glassy InGaZnO$_4$, In atom (bonded to 6 O; 2.74 Å from the defect) at interstitial H (charge -1; as H on metal; nearest metals Zn at 1.8 Å, Ga at 1.8 Å, In at 2.1 Å, In at 2.7 Å and Zn at 3.1 Å) | HSE06 on r2SCAN geometries (remark: such values missed their lab check, which had only other elements; a learned potential made the glass; usually not the lowest form at this charge; the sign means little, as η is near 1) | ¹¹⁵In quadrupolar coupling constant C_Q: 69 MHz
dissociation of adsorbed CH$_3$CCH$_3$ into CH$_3$CCH$_2$* and H* on Si-terminated NiSi$_2$(111) | harmonic transition-state theory on RPBE//rev-vdW-DF2 | log10(k$_1$/s⁻¹), forward step, T = 200 °C: 11.1 | log10(k$_1$/s⁻¹), forward step, T = 300 °C: 11.6 | log10(k$_1$/s⁻¹), forward step, T = 400 °C: 11.9 | log10 of the reverse rate coefficient in s⁻¹ per surface site at 300 °C, for unit coverages of the reacting species: 6.3
Sr- and Mo-codoped o-ZrO$_2$ (Pca2₁), Sr at 3.12% and Mo at 3.12% of the cation sublattice, σ = 0, single SQS configuration, Zr$_{30}$SrMoO$_{64}$ | HSE06 (remark: not checked against measurements) | computed band gap (counting any defect levels): 3.48 eV
oxidation of the Ge–S bond in the GeS$_2$ cluster model GeH$_2$(OH)-SGeH$_3$ by H$_2$O$_2$ in aqueous solution, 3 more waters included explicitly, 1 mol dm⁻³ etchant, oxidation proceeds stepwise | ωB97M-V/C-PCM//B3LYP-D4 (remark: this method missed its lab check; probably too high, as this functional overestimates saddles with a long O-O bond) | Gibbs energy of the first transition state relative to the separated reactants (S-O forms, O-O breaks and 2 H transfers, 25 °C): 164.4 kJ/mol
PF adsorbed on the Co (0001) facet | r2SCAN+rVV10//rev-vdW-DF2 (remark: the same calculation in rev-vdW-DF2 missed its lab check) | formation energy w.r.t. HF(g) + PH$_3$(g) + H$_2$(g): -1.63 eV
O-doped wurtzite Al$_{0.67}$Sc$_{0.33}$N with O on 6.25% of anion sites and charge-compensating vacancies on 2.08% of cation sites, σ = 0, single SQS configuration, Al$_{31}$Sc$_{16}$N$_{45}$O$_3$ | r2SCAN (remark: not checked against measurements) | lattice constant a: 3.265 angstrom | c-axis lattice constant: 5.016 angstrom
β-Si$_3$N$_4$(0001) (6.0 NH$_2$/nm², 6.0 NH/nm²), adsorbed product of the step N-SiH3* + H → N-SiH2* + H2 (earlier: SiH3(NiPr2) binds at N-H and loses NiPr2 as HNiPr2), θ = 0.67 nm⁻² | r2SCAN on r2SCAN+rVV10 geometries (remark: the product may have lower forms) | ΔVL on adsorption with respect to the adsorbate-free substrate: 0.36 eV
native oxide of tungsten, modeled as amorphous WO$_3$ with 4.1 OH per nm², reaction hexyne → C6H9* + H* (by C-H scission; hexyne = 3-hexyne), 1.46 nm² supercell, gas pressure 10 Pa | transition-state theory on HSE06-D3(BJ)//r2SCAN+rVV10 (remark: r2SCAN+rVV10 missed its lab check on sticking probabilities; a by-product's leaving isn't counted; a lower path may exist; a spin crossing wasn't calculated; its electronic state is in doubt; one patch of a glass that a learned potential made; the product can fall back, so it assumes a further step that takes 1 s; with estimated vibrations) | log10 of the net rate per site in s⁻¹ at 150 °C, for this reaction in the absence of competing ones: -19.8 | log10 of the net rate per site in s⁻¹ at 250 °C, for this reaction in the absence of competing ones: -18.8 | log10 of the net rate per site in s⁻¹ at 350 °C, for this reaction in the absence of competing ones: -18.2 | log10 of the net rate per site in s⁻¹ at 450 °C, for this reaction in the absence of competing ones: -17.7
NH$_3$-induced splitting of the Si–N bond in a water-solvated silicon nitride cluster (SiF$_3$-NHSiH$_3$), 3 extra explicit H2O, [etchant] = 1 M, associative pathway | ωB97M-V/SMD//B3LYP-D4 (remark: this method missed its lab check) | electronic energy of TS4 (Si–N bond cleavage) relative to the separated reactants: -81.4 kJ/mol | electronic energy ΔE of the product complex referenced to the free reactants: -118.5 kJ/mol
amorphous Ga2O3, Ga atom (bonded to 4 O; to 5 O without the defect; 3.81 Å from the defect) at an O vacancy (charge 0; the missing O was bonded to 3 Ga; nearest metals Ga at 1.6 Å, Ga at 1.6 Å, Ga at 3.0 Å, Ga at 3.1 Å and Ga at 3.8 Å) | LAK on r2SCAN geometries (remark: such values missed their lab check; a learned potential made the glass) | ⁷¹Ga QCC (C_Q): -25.7 MHz
gas-phase dissociation SiH2(thf)⁺ → SiH(thf)⁺ + H, thf: tetrahydrofuran | ωB97M-V//ωB97X-D3(BJ) (remark: not checked against measurements) | dissociation energy at 0 K: 2.21 eV
MoOF* dissociation to MoF* + O* at the (111) surface of molybdenum | optB88-vdW//rev-vdW-DF2 (remark: the same calculation in rev-vdW-DF2 missed its lab check) | activation energy (E$_a$) relative to the adsorbed reactant state: 0.80 eV
gaseous HfO, name: hafnium monoxide | binary-encounter-Bethe (BEB) theory on Hartree-Fock orbitals with an ωB97M-V threshold (remark: not checked against measurements; Hartree-Fock's electronic state may differ from DFT's) | Maxwellian electron-impact ionization rate coefficient at T$_e$ = 2 eV: 7.5e-16 m³/s | Maxwellian electron-impact ionization rate coefficient at T$_e$ = 3 eV: 4e-15 m³/s | Maxwellian electron-impact ionization rate coefficient at T$_e$ = 5 eV: 1.7e-14 m³/s | Maxwellian electron-impact ionization rate coefficient at T$_e$ = 10 eV: 6.4e-14 m³/s
Ge-Ge cleavage step of SiGe etching by aqueous HF (modeled with the Ge(SiH$_3$)$_2$(OH)-GeH$_3$ cluster), direct reaction in 1 M etchant without forming an adduct, 3 extra explicit solvent waters | LC-ωPBE-D3(BJ)/SMD//B3LYP-D4 (remark: this method missed its lab check; the change with temperature is unreliable; ωB97M-V's barriers for Ge and SiGe are far above those from measured etch rates) | log10 of the reaction rate per bond in 1/s from the Eyring equation at 80 °C with 1 M etchant: -11.4
(benzene)(1,3-cyclohexadiene)ruthenium adsorbed on bare Ru(0001), coverage 0.99 per nm², reacted: split into RuC12H13 (on Ru) and H (on Ru), 2 Ru-C and 1 C-H bonds opened | vdW-DF2 (remark: the same calculation in r2SCAN+rVV10 missed its lab check; other products may be lower) | reactive adsorption energy from the gas (negative if exothermic): -0.73 eV
InGaZnO$_4$ in the R3m structure with 25% Ge occupancy of the Zn positions (dopant density 3.1×10²¹ cm⁻³), crystal with Ga and Zn in separate layers, periodic array of neutral dopants, at the undoped r2SCAN lattice, site symmetry 3m | r2SCAN (remark: not checked against measurements) | average distance from Ge to its nearest neighbors: 1.829 angstrom | shortest distance from Ge to an atom in its first coordination shell: 1.826 angstrom | length of the longest bond between germanium and its nearest neighbours: 1.830 angstrom | Ge offset from the regular lattice position: 0.01 angstrom | mean radius R$_1$ of the replaced atom's first coordination shell in the dopant-free host: 1.987 angstrom
substitutional Cl on the Si site at the Si-terminated CoSi$_2$(111)/Ti(0001) coincidence interface, 0.86 nm² of interface per solute atom, supercell with 7:12 surface cells, rotation angle 10.9°, in-plane strains in Ti of -2.2% and -2.2% | PBEsol (remark: the same calculation in r2SCAN missed its lab check; an idealized interface, with no sites tried inside the Ti; the partner has distorted; the fracture surfaces are metastable; the interface was relaxed in a higher electronic state; the conductor would break within itself first) | Rice-Wang strengthening energy per solute atom (positive = strengthening, negative = embrittling), solute remaining on the Ti surface: -2.29 eV
Si$_4$O$_5$N$_2$/Si(001), Si dangling bond (backed by three Si, a centre of the Pb family) near the interface, 0.9 Å into the Si from interface 1, total charge 0, reaction: Si-H → bare Si + H in a nearby bond | r2SCAN + harmonic transition-state theory (remark: one path at one site in one model; only H's modes are counted; no tunnelling; the same calculation in HSE06 missed its lab check) | ratio of forward rate constants for H and D, k$_f$(H)/k$_f$(D), at 125 °C: 2.0 | ratio of forward rate constants for H and D, k$_f$(H)/k$_f$(D), at 400 °C: 1.7 | kinetic isotope effect on the reverse rate constant, k$_H$/k$_D$, at 125 °C: 1.7 | kinetic isotope effect on the reverse rate constant, k$_H$/k$_D$, at 400 °C: 1.5
SrTl [Pm$\bar{3}$m], at the r2SCAN equilibrium geometry | HSE06 + Boltzmann transport with a constant mean free path (remark: not checked against measurements) | [ρ(B) − ρ(0)]/ρ(0) (orbital, B ⊥ J, mean of three axes, Bλ = 100 T nm): 1.4 % | [ρ(B) − ρ(0)]/ρ(0) (orbital, B ⊥ J, mean of three axes, Bλ = 1000 T nm): 29 % | longitudinal orbital magnetoresistance Δρ/ρ at Bℓ = 100 T nm, averaged over three axes: 0.47 % | longitudinal orbital magnetoresistance Δρ/ρ at Bℓ = 1000 T nm, averaged over three axes: 5.0 %
NiAl [Pm$\bar{3}$m], Mn dopant on a Ni site, chemical potentials bounded by the elemental phases or spontaneous vacancy formation, competing compounds not considered | r2SCAN (remark: not checked against measurements) | heat of solution of bulk manganese at the Ni-rich limit: 1.20 eV | heat of solution of bulk manganese at the Al-rich limit: 0.14 eV
rutile TiO2 with 1 Ge for Ti in 8 formula units, (101) film clamped to the lattice of RuO2, space group P-1, the ideal rutile cell's axes, single domain at 0 K and fixed strain | r2SCAN+rVV10 with PBEsol's Born charges and ε∞ (remark: this method missed its lab check; undoped rutile TiO2 comes out much too soft) | average static permittivity ⟨ε$_s$⟩: 128 | out-of-plane static κ: 147 | static ε$_r$ (E ∥ a): 138 | static κ along the b axis: 109 | total (ionic + electronic) dielectric constant in the c direction: 138
P42/nmc-phase ZrO$_2$ whose cation sites are 6.25% Sb and whose O sites are 1.56% vacant, the vacancies compensating the dopant, σ = 0, single SQS configuration, Zr$_{30}$Sb$_2$O$_{63}$ | r2SCAN (remark: the same calculation in r2SCAN+rVV10 missed its lab check) | total energy relative to the ferroelectric orthorhombic phase (Pca21): 5.8 meV per formula unit
rhombohedral BaTiO$_3$ [R3m], Ge dopant on a Ti site | r2SCAN | nearest-neighbour Ge–O distance, charge state +2: 1.79 angstrom | magnitude of the Ge displacement from its lattice site for defect charge +2: 0.22 angstrom | nearest-neighbour Ge–O distance, charge state +1: 1.89 angstrom | magnitude of the Ge displacement from its lattice site for defect charge +1: 0.22 angstrom | nearest-neighbour Ge–O distance, charge state 0: 1.91 angstrom | magnitude of the Ge displacement from its lattice site for defect charge 0: 0.08 angstrom
reaction 1/5 Mo3Si(s) + MoBr4(g) → 8/5 MoBr2(s) + 1/5 SiBr4(g) | optB88-vdW//rev-vdW-DF2 (remark: this method missed its lab check, putting depositions too far uphill) | reaction energy (electronic): -2.36 eV | ΔG$_{rxn}$ (200 °C, each gas at 1 bar): -1.35 eV | ΔG$_{rxn}$ (300 °C, each gas at 1 bar): -1.16 eV | ΔG$_{rxn}$ (400 °C, each gas at 1 bar): -0.96 eV
bare Rh(111), C atom (bonded to 3 H and C) of intact adsorbed EtOH, coverage 1.01 per nm² | RPBE ΔSCF on r2SCAN+rVV10 geometries (remark: not checked against measurements) | core-level C 1s binding-energy shift (relative to C bonded to 3 H and C in gaseous EtOH, after adding the adsorbate-free surface's work function): -1.12 eV
gas-phase dissociative electron attachment e⁻ + MoCp(CO)(NO) → MoCp(CO) + NO⁻ | PBE0-D3(BJ)//ωB97X-D3(BJ) (remark: not checked against measurements; a ground state's spin is unsure) | thermodynamic threshold energy at 0 K: 3.13 eV
a free-standing (110) film of 6 cation layers cut from monoclinic (P21/c) Hf0.5Zr0.5O2, Hf and Zr in alternate planes, bare | r2SCAN+rVV10 (remark: not checked against measurements) | tensile (+) or compressive (−) surface stress along the cell's 5.27 Å axis: -2.51 N/m | transverse surface stress (90° to the 5.27 Å cell axis, tensile > 0): 1.76 N/m | absolute shear surface stress along the 5.27 Å lattice vector: 0.15 N/m
3C-SiC [F$\bar{4}$3m], B-B pair (B$_\text{C}$–B$_\text{C}$), most stable geometry for each charge state | HSE06 (remark: not checked against measurements) | ΔE$_f$ (q = 0) at a hydrostatic volume change ΔV/V$_0$ = -1.5%: 181 meV | ΔE$_f$ (q = 0) at a hydrostatic volume change ΔV/V$_0$ = +1.5%: -182 meV | change in defect formation energy at -2% biaxial strain in the (001) plane, most favorable orientation, charge state 0: -51 meV | change in defect formation energy at +2% biaxial strain in the (001) plane, most favorable orientation, charge state 0: -490 meV | change in defect formation energy at -1% strain under uniaxial stress along [110] for charge state 0, most favorable orientation: -147 meV | change in defect formation energy at +1% strain under uniaxial stress along [110] for charge state 0, most favorable orientation: -132 meV
amorphous HfSiO4, one Ar atom, at one cell's bottleneck, in a ring of 3 Hf, 2 Si and 5 O atoms, centred 2.04 Å from the nearest atom of the undisturbed glass, closest contact Ar to O 2.58 Å | PBE0-D3(BJ) on r2SCAN+rVV10 geometries (remark: not checked against measurements; a learned potential made the glass) | overall permeation barrier along the optimal minimum-energy path (MEP) through the glass, referenced to the isolated gas species: 2.36 eV | migration barrier from the lowest-energy site to the highest saddle point on the most favorable path through the glass: 2.31 eV
amorphous In-Ga-Zn-O (In:Ga:Zn = 2:1:1), O atom (bonded to 2 In and 2 Zn at 1.96 to 2.18 Å), quenched structure 4, no defects | LAK on r2SCAN geometries (remark: such values missed their lab check; a learned potential made the glass) | NQCC C_Q for ¹⁷O: 1.63 MHz
OH-terminated m-HfO$_2$($\bar{1}$11) (terminal OH: 2.3 nm⁻², bridging OH: 2.3 nm⁻²), O atom (in HMoO3; bonded to H and Mo) of the adsorbed product of the step O-MoO2Cl* + H2O → O-MoO2(OH)* + HCl (earlier: MoO2Cl2 binds at O-H and loses Cl as HCl), θ = 0.76 nm⁻² | HSE06 ΔSCF on r2SCAN+rVV10 geometries (remark: its lab check passed, but had no case like this; the product may have lower forms) | E$_B$(O 1s) (adsorbate-free surface E$_{vac}$ = 0, calibrated to one experimental line): 537.52 eV | O 1s CLS relative to the substrate component: 2.32 eV
YPd$_2$Si$_2$ [I4/mmm] | LAK (remark: not checked against measurements) | resistivity–mean free path product for transport along a, constant-λ approximation: 14.9 ×10⁻¹⁶ Ω m² | ρ₀λ product along c (constant mean free path approximation): 7.58 ×10⁻¹⁶ Ω m² | direction-averaged ρ₀λ product (constant mean free path approximation): 11.3 ×10⁻¹⁶ Ω m²